AlCr₅Se₈ (space group F-43m, #216) by r2SCAN meta-GGA => saturation magnetisation μ_0M_s 0.67 T
BaSrAmHfO₆ (space group P-1, #2) by r2SCAN meta-GGA => net spin moment 0.50 Bohr magnetons per atom